DFT results

scalar-relativistic PBE0 run on lithium–yttrium neutral-atom pair in isolation, lowest-lying state found, measured from the free-atom dissociation limit (remark: not checked against measurements) finished: interatomic potential at 0.35 Å = 752.3 eV, interatomic potential at 0.4 Å = 547.4 eV, interatomic potential at 0.45 Å = 402.7 eV, interatomic potential at 0.5 Å = 300.7 eV, interatomic potential at 0.6 Å = 176.8 eV, interatomic potential at 0.7 Å = 110.9 eV
G0W0@r²SCAN + r²SCAN relaxation energies run on CuAu-ordered Ga0.5Al0.5As, Si interstitial defect, ordered phase of the alloy (remark: a lower state may be missing; not converged with the cell's size; not checked against measurements) finished: transition level (+2/0) above Ev = 0.97 eV
r²SCAN run on GaAs (F-43m) with 6.25% of the Ga atoms replaced by B (1.4×10²¹ cm⁻³), periodic charge-neutral doping, pristine r2SCAN lattice constants, SOC not included (remark: not checked against measurements) finished: calculated intrinsic band gap of the host material = 0.925 eV, calculated HOMO–LUMO gap of the doped supercell over the sampled k-points = 0.774 eV
r²SCAN run on amorphous-phase InGaZnO4, O atom (bonded to 1 In, 1 Ga and 1 Zn; to 1 In, 2 Ga and 1 Zn without the defect; 2.78 Å from the defect) at an O vacancy holding one H (charge -1; as H on metal; the missing O was bonded to 3 In and 1 Ga; nearest metals In at 2.1 Å, In at 2.3 Å, Ga at 2.4 Å, In at 2.6 Å and Ga at 3.7 Å) (remark: not checked against measurements; a learned potential made the glass; metals trap two of the electrons, and in HSE06 such forms are almost never as stable as charge +1; without the cell's charged background, about 0.2 eV higher per unit of positive charge; with the core hole its sign may differ) finished: initial-state O 1s core-level binding energy shift relative to the O average in the defect-free film = -0.04 eV, O 1s binding energy shift without final-state effects, relative to the same atom in the absence of the defect = -0.57 eV
PBE0-D3(BJ)/SMD//B3LYP-D4 with no outer waters run on aqueous conversion of [Fe(C2O4)(H2O)4] (octahedral, quintet, ligand bound by 2 carboxyl O) to [Fe(C2O4)(H2O)5] (pentagonal bipyramidal, quintet, ligand bound by 2 carboxyl O), balanced by liquid water; ligand, in any protonation state: oxalate (remark: not checked against measurements) finished: change in standard Gibbs free energy at 25 °C = 30.6 kJ mol⁻¹
HSE06//r²SCAN+rVV10 run on rearranged F-bearing amorphous Al2O3 surface in which 2.7 O atoms per nm² have each been replaced by 2 F, reaction O(surface) + F2(g) → 2 F(surface) + 1/2 O2(g), 1.11 nm² supercell (remark: not checked against measurements; one patch of a glass that a learned potential made) finished: average ΔE of reaction over the coverage range from zero to the present coverage = -4.67 eV
PBEsol run on monoclinic (P21/c) ZrO2 with Sn on 18.8% of the cation sites, stress-free, one quasi-random Zr26Sn6O64 cell (remark: not checked against measurements) finished: smallest of the three pseudocubic lattice parameters = 5.135 angstrom, intermediate pseudocubic lattice parameter = 5.172 angstrom, length of the longest pseudocubic cell edge = 5.341 angstrom
rev-vdW-DF2//r²SCAN+rVV10 run on β2(2×4) GaAs (001) slab with an otherwise bare surface, reaction Al(CH3)2* → AlCH3* + CH3(g) (desorption of a radical) at a surface As atom at the trench's edge, 2.55 nm² supercell (remark: not checked against measurements; includes a rearrangement of the surface; the surface rearranged as it relaxed) finished: reaction energy for desorption = 3.17 eV
r²SCAN+rVV10 on rescaled r²SCAN geometries run on W in Im-3m, Cl trapped at a vacancy, Cl next to 9 W, including the vacancy's formation, Cl taken from HCl with release of H2 (remark: not checked against measurements) finished: heat of solution without zero-point correction = 5.33 eV, dissolution energy with r2SCAN zero-point correction = 5.32 eV
a collision-limit estimate on ωB97M(2)//PBE0-D3(BJ) run on gas-phase reaction FeCpEt(CO)2 → FeCpEt(CO) + CO (remark: not checked against measurements; a ground state's spin is unsure) finished: log10(k∞,max/s⁻¹) at 200 °C = 0.4, log10(k∞,max/s⁻¹) at 300 °C = 3.4, log10(k∞,max/s⁻¹) at 400 °C = 5.5
ωB97X-D3(BJ) run on gaseous GaMe2(SiCl3)⁺, doublet, cation of: dimethyl(trichlorosilyl)gallium finished: stockholder (Hirshfeld) charge on Ga = 0.59 e, charge per CH3 ligand (Hirshfeld) = 0.01 e, Hirshfeld charge on the trichlorosilyl ligand = 0.39 e, Hirshfeld spin density on Ga = 0.21, Hirshfeld spin population per CH3 ligand = 0.06, Hirshfeld spin population on the trichlorosilyl ligand = 0.67
HSE06+rVV10 on r²SCAN+rVV10 geometries run on single Ti atom on unsupported 1H-phase MoS2 monolayer with one substitutional O at an upper-face S site (remark: the same calculation in r2SCAN+rVV10 missed its lab check; a lower state that displaces an atom of the sheet isn't counted) finished: −ΔE_ads at the most stable site, relative to the free atom = 3.34 eV, energy at the most stable site relative to an adatom on the pristine sheet = -1.12 eV
B2GP-PLYP-D3(BJ)//ωB97X-D3(BJ) run on loss of F⁻ from NbF3 on gas-phase electron attachment to leave neutral NbF2 (remark: not checked against measurements; a ground state's spin is unsure) finished: 0 K thermochemical limit for the reaction = 2.32 eV
optB88-vdW//r²SCAN+rVV10 run on a-SiO2 (4.1 OH/nm²), reaction Ru(tmm)(CO)3 → Ru(tmm)(CO)2* + CO (Ru(tmm)(CO)3 = tricarbonyl(trimethylenemethane)ruthenium) at a full inhibitor layer of trimethoxy(propyl)silane (bound by Si(nPr)(OMe)3 + H* → SiC5H13O2* + CH4O; 2.8 per nm²), less one molecule per cell,, surface cell area 1.45 nm² (remark: not checked against measurements; an unconfirmed saddle; one patch of a glass that a learned potential made; the slab has a lower form) finished: apparent activation energy relative to the separated reactants = 0.77 eV, ΔE‡ (from the adsorbed state) = 1.85 eV, increase in TS energy caused by the inhibitor, relative to the uninhibited surface, each at its best site = 0.06 eV
TASK on r²SCAN+rVV10 geometries run on wurtzite Al0.67Sc0.33N(0001) capacitor with short-circuited Al(111) electrodes, 8 cation planes thick, ordered alloy with zigzag chains of the rarer cation, fcc Al strained to fit the film, abrupt single-domain model, with 1/3 N removed and 1/3 O added for each outermost cation at its top interface, polarized toward the top interface (remark: not checked against measurements; an electrode reconstructed) finished: out-of-plane E-field in the film (negative if depolarizing) = -3.0 MV/cm
ωB97M-V/SMD//B3LYP-D4 run on aqueous cleavage of the B-O bond of [B(OH)F2-OSiH3]⁻ (a cluster model of borosilicate glass) by HF, reactants plus 3 explicit H2O, etchant conc. 1 M, dissociative mechanism (remark: this method missed its lab check; no saddle was found, so a constrained structure stands in for it) finished: TS2 electronic energy referenced to the free reactants (B-F bond-forming step) = 27.1 kJ mol⁻¹
PBE0-D3(BJ)//ωB97X-D3(BJ) run on gas-phase dissociative electron attachment e⁻ + SnH3Et → SnH2Et⁻ + H (remark: not checked against measurements) finished: 0 K thermochemical limit for the reaction = 1.41 eV
r²SCAN-D4//ωB97X-D3(BJ) run on gas-phase dissociative ionization e⁻ + nPrSH → CH2CH2SH⁺ (rearranged) + CH3 + 2 e⁻, parent molecule: 1-propanethiol (remark: not checked against measurements) finished: 0 K thermochemical limit for the reaction = 10.16 eV
r²SCAN+rVV10 run on vitreous ZrSiO4, reaction Zr-O + H2O → Zr-OH + H-O of one molecule with one Zr-O bond, for one representative 2.12 Å Zr–O bond, attacked Zr coordinated by 7 O, leaving O by 3 Zr, at 109° and 132° to the breaking bond (remark: a learned potential made the glass; other bonds change too; rough, as the saddle's unstable mode wasn't resolved; the attacked bond doesn't fully break; includes a lasting rearrangement of the glass) finished: zero-point energy (ZPE) contribution to the transition state energy, referenced to the isolated molecule and the empty glass = 0.10 eV
PBEsol + Landauer transport run on rock-salt TaC(001) / bcc W(110) junction, stack order bottom → top, 5:7 coincidence-lattice match, strained by at most 0.3%, twist angle 9° between consecutive crystals' close-packed rows (remark: the same calculation in r2SCAN missed its lab check on sharp joins of pure metals; an idealized interface) finished: areal resistance = 1.97 fΩ m², mean electron reflection probability 1 − ⟨T⟩, incident from the bottom TaC lead = 64.7 %, 1 − T̄ for electrons incident from the upper W (T̄ = mean transmission probability) = 63.5 %, area-normalized Landauer conductance = 0.3253 ×10¹⁵ S/m²
harmonic transition-state theory on RPBE//rev-vdW-DF2 run on BN* → B* + N* on Al-terminated RuAl(100) finished: log10(k1/s⁻¹), forward step, T = 200 °C = -10.0, log10(k1/s⁻¹), forward step, T = 300 °C = -6.0, log10(k1/s⁻¹), forward step, T = 400 °C = -3.3, log10(k_rev/s⁻¹) at 300 °C, per site at unit coverages = 4.9
r²SCAN on r²SCAN+rVV10 geometries run on porous carbon-doped oxide (SiCOH) with a methyl-to-silicon ratio of 2:3 (Si27C18O45H54 supercell), one Ar atom, at the minimum-energy site of one simulation cell, centre 2.91 Å from the closest atom of the guest-free glass, closest contact Ar···H = 3.00 Å (remark: not checked against measurements; the glass is a bond-switching model) finished: gas insertion energy E_ins (w.r.t. the free gas, negative for binding) = -0.07 eV
PBE0-D3(BJ)//ωB97X-D3(BJ) run on gas-phase dissociation GaMe2(OSiH3) → GaMe2 + SiH3O (remark: not checked against measurements) finished: energy required to break the bond at T = 0 K = 4.73 eV
HSE06-D3(BJ) on r²SCAN+rVV10 geometries run on bilayer of α-In2Se3 (fourfold side down) on α-In2Se3 (fourfold side up) midway between AcBbA BcCaB and AcBbA CaAbC stacking, ε_biaxial = -1%, registry given bottom first, anions in caps (remark: not checked against measurements; a layer's own planes slip at some shifts, so it may keep its form only by symmetry; sensitive to the layer spacing, which this method didn't relax) finished: relative energy (AcBbA BcCaB stacking taken as zero) = 28.00 meV per unit cell